DFT-r2SCAN predicts that monoclinic CuPd$_2$Sn$_4$ (No. 12) has a density of states within about 0.4 eV of the Fermi level of 0.357 states/eV per atom.
DFT-r2SCAN predicts that tetragonal ordered BaRuAs$_{0.25}$P$_{0.75}$ (No. 107) has a density of 5.565 g/cm³, a mean distance to the nearest neighbour of 2.669 Å, a lattice constant a of 5.786 Å, a lattice constant c of 19.99 Å, a mean distance from P to its 4 nearest neighbours of 2.330 Å and a mean distance from As to its 4 nearest neighbours of 2.440 Å.
r²SCANh predicts that trigonal ordered Hf$_{0.5}$Zr$_{0.5}$S$_{0.25}$Se$_{1.75}$ (No. 156) has a calculated widest gap near the Fermi level of 1.149 eV and a calculated gap between filled and empty levels of 1.149 eV.
DFT (LDA) gives Ge substituting for As in BaZrAs2O8 (C2/m) (1 in 8) a net spin moment of the cell of 1 μB and a largest spin moment on one atom of 0.688 μB.
DFT-PBEsol gives a neutral $\mathrm{Si_{Mo}}$ center in tetragonal Mo$_2$NbSi$_8$W (No. 139) (24-atom supercell, elemental reference states) a formation energy of 4.56 eV.
r²SCAN+SOC predicts that the (11-20) surface of SrY2S3 (P-3m1) (4.0 Å film) has a work function of 2.22 eV.
DFT-r2SCAN predicts that trigonal As$_6$CsNa$_{15}$Rb$_2$ (No. 157) has a median energy of the optical transitions of 2.901 eV and an energy of mixing from RbNa5As2 and CsNa5As2 in the P3m1 structure of 1.820 meV/atom.
DFT-r2SCAN gives a neutral Sr vacancy (next to 12 Rh and 6 Zn) in Sr2Rh5Zn5 (Pmmm) (24-atom cell, from the pure elements) a formation energy of 3.59 eV.
DD-RSH-CAM gives Pb substituting for Na in CsNa2H3 (Immm) (1 in 18) (remark: doubtful) a calculated widest gap near the Fermi level of 2.667 eV.
DFT-HSE06 predicts that a $\mathrm{B_{Si}}$ center in rhombohedral ordered Sn$_{0.5}$Ge$_{1.5}$SiN$_4$ (No. 166) (substituted fraction x = 1/4) (remark: doubtful: it includes the strain energy of another functional's geometry) has a substitution energy of 3.86 eV.
DFT-HSE06 gives a (010) slab of monoclinic Cs$_2$Pb$_2$Se$_4$Sr (No. 12) (8.6-Å-thick slab) a calculated band gap of 2.51 eV.
DFT-PBEsol gives orthorhombic Al$_3$Ga$_2$NP$_4$ (No. 44) an electron effective mass of 0.43 electron masses.
rVV10 gives a neutral $\mathrm{V_{S}}$ center (site 6 of 10) in rhombohedral MoNbS$_{10}$Ta$_3$ (No. 160) (cell size N$_{atoms}$ = 45) a density of states within about 0.4 eV of the Fermi level of 0.516 states/eV per atom.
DFT-r2SCAN gives a neutral Cd vacancy (site 2 of 6) in Cd2SSe (Pmm2) (32-atom cell, from the pure elements) a formation energy of 4.42 eV.
DFT-r2SCAN predicts that a $\mathrm{Pb_{Ga}}$ center in orthorhombic As$_2$GaK$_2$Li (No. 64) (substituted fraction x = 1/4) has a substitution energy of 1.44 eV.
evGW0@r²SCAN gives Te substituting for Nb in ilmenite-type LiNbO3 (R-3) (1 in 8) a calculated widest gap near the Fermi level of 2.984 eV and a calculated gap between filled and empty levels of 1.714 eV. When undoped LiNbO3 (ferroelectric, R3c) is measured, the optical gap is 3.78 eV (direct, optical absorption).